crystal; symmetry; system; method; cubic forces at classical thermal displacements percent of harmonic; four phonon percent of heat carrying phonons scattering; tunnelling percent of conductivity
vanadyl molybdate; #85; T = 600 K; r²SCAN+U+rVV10; 20; 15; 17
Ca4BiNTe; Cmcm; at 300 K; r²SCAN+rVV10; 16; 6; 5
Sr3RuO6; R-3; at 300 K; DFT (r2SCAN); 16; 4; 7
TiV2O6; #8; T = 300 K; r²SCAN+U; 15; 6; 5
Ca3BiN; P63/mmc; at 300 K; r²SCAN+rVV10; 15; 12; 3
Zr2Ni2InBi; #122; T = 300 K; DFT (r2SCAN); 13; 3; 2
EuPSe3; P21/c; at 300 K; r²SCAN+rVV10; 19; 6; 10
cubic KYb3F10; -; T = 600 K; DFT (r2SCAN); 26; 17; 32
AgNiF3; #62; T = 300 K; r²SCAN+U; 23; 22; 33
GaAl2Te3; C2/m; at 600 K; r²SCAN+rVV10; 25; 17; 3
Bi2MgSe4; #166; T = 300 K; r²SCAN+rVV10; 21; 7; 9
Cs2NaMnF6; I4/mmm; at 300 K; r²SCAN+U; 25; 15; 13
zinc orthosilicate-V; -; T = 300 K; DFT (r2SCAN); 14; 10; 16
Zn3TeS2; #9; T = 600 K; DFT (r2SCAN); 30; 28; 3
La2NiCoO6; #148; T = 300 K; r²SCAN+U; 16; 12; 13
SrScSi4N7; P63mc; at 600 K; DFT (r2SCAN); 17; 13; 11
vanadium(III) nitride; #109; T = 300 K; DFT (r2SCAN); 9; 1; 0.00
half-Heusler ScPdBi; -; T = 300 K; DFT (r2SCAN); 18; 6; 1
BaMg2Sb2; #164; T = 300 K; r²SCAN+rVV10; 20; 12; 1
BaCaMgAsP; #36; T = 600 K; r²SCAN+rVV10; 25; 10; 11
manganese thiochromite; #12; T = 600 K; DFT (r2SCAN); 23; 15; 9
Ba3GdInS6; #167; T = 300 K; r²SCAN+rVV10; 18; 4; 11
GdPS4; I41/acd; at 300 K; DFT (r2SCAN); 17; 7; 14
AgHg2GaS4; #121; T = 300 K; DFT (r2SCAN); 25; 45; 35